{"compound": "AlBP2", "space_group": "P-4m2, no. 115", "method": "DFT-LDA", "remark": "doubtful: it includes the strain energy of another functional's geometry", "energy of mixing ΔE_mix (reference states: AlP and BP, both in space group F-43m) [meV per atom]": 264.3}